According to r2SCAN+rVV10, InTe4Tl5 [P4/nbm, tetragonal] has a mass per unit volume of 6.97 g/cm³ and a cohesive energy per atom of 2.71 eV atom⁻¹.

At the GGA-PBE level, BLiN4Si2 [Pc, monoclinic] shows a mass per unit volume of 3.17 g/cm³, a decomposition energy ΔEd (compound minus competing phases) of 177 meV/atom and a cohesive energy per atom of 5.74 eV atom⁻¹.

At the r2SCAN+rVV10 level, K2Pb2Te3 [I213] shows a mass per unit volume of 5.87 g/cm³, a decomposition energy ΔEd (compound minus competing phases) of 11 meV/atom and a cohesive energy per atom of 3.01 eV atom⁻¹.

At the r2SCAN meta-GGA level, Bi3Y5 [P63/mcm, hexagonal] shows a mass per unit volume of 7.63 g/cm³, a cohesive energy per atom of 4.29 eV atom⁻¹ and a N(EF) of 0.59 per eV per atom.

At the r2SCAN+rVV10 level, Li7LaGe2 [R-3m] shows a mass per unit volume of 2.82 g/cm³, a decomposition energy ΔEd (compound minus competing phases) of 35 meV/atom, a cohesive energy per atom of 2.74 eV atom⁻¹ and a N(EF) of 0.30 per eV per atom.

At the r2SCAN meta-GGA level, AsNa3 [P63cm, hexagonal] shows a mass per unit volume of 2.42 g/cm³, a decomposition energy ΔEd (compound minus competing phases) of -243 meV/atom and a cohesive energy per atom of 2.08 eV atom⁻¹. As measured, AsNa3 (hexagonal, P63/mmc) has a density of 2.328 g/cm³.

At the r2SCAN meta-GGA level, H6MgNi2Sc [Amm2, orthorhombic] shows a mass per unit volume of 4.11 g/cm³, a decomposition energy ΔEd (compound minus competing phases) of 40 meV/atom, a cohesive energy per atom of 3.24 eV atom⁻¹ and a N(EF) of 0.15 per eV per atom.

According to r2SCAN meta-GGA, Fe3H6O14S2Tl [R-3m, rhombohedral] has a mass per unit volume of 4.03 g/cm³, a decomposition energy ΔEd (compound minus competing phases) of -6 meV/atom and a cohesive energy per atom of 4.30 eV atom⁻¹.

According to r2SCAN meta-GGA, Cl9CrTl3W [R3m, rhombohedral] has a mass per unit volume of 5.26 g/cm³ and a cohesive energy per atom of 3.33 eV atom⁻¹.

At the r2SCAN+U level, KNaMnSi4O10 [P-1] shows a mass per unit volume of 2.73 g/cm³ and a decomposition energy ΔEd (compound minus competing phases) of -9 meV/atom. As measured, KNaMnSi4O10 (P-1) has a density of 2.71 g/cm³ (manaksite, calculated from X-ray cell).

At the r2SCAN+rVV10 level, BiCl2O2Sc [P4mm, tetragonal] shows a mass per unit volume of 5.75 g/cm³, a decomposition energy ΔEd (compound minus competing phases) of 92 meV/atom and a cohesive energy per atom of 4.82 eV atom⁻¹.

At the r2SCAN+U level, Cr2VMoO8 [Imm2] shows a mass per unit volume of 5.12 g/cm³ and a decomposition energy ΔEd (compound minus competing phases) of 30 meV/atom.

At the r2SCAN meta-GGA level, FeNiSi2W2 [Cmcm, orthorhombic] shows a mass per unit volume of 12.24 g/cm³, a cohesive energy per atom of 6.07 eV atom⁻¹ and a N(EF) of 0.54 per eV per atom.

At the GGA-PBE level, AsKSn [P63mc, hexagonal] shows a mass per unit volume of 3.94 g/cm³, a decomposition energy ΔEd (compound minus competing phases) of -40 meV/atom and a cohesive energy per atom of 2.74 eV atom⁻¹.

At the r2SCAN+rVV10 level, AsBa2I [R-3m, rhombohedral] shows a mass per unit volume of 4.80 g/cm³, a decomposition energy ΔEd (compound minus competing phases) of -69 meV/atom and a cohesive energy per atom of 4.00 eV atom⁻¹.

At the GGA-PBE level, F13Fe3Sn2 [P-1, triclinic] shows a mass per unit volume of 3.70 g/cm³, a decomposition energy ΔEd (compound minus competing phases) of 8 meV/atom and a cohesive energy per atom of 4.22 eV atom⁻¹.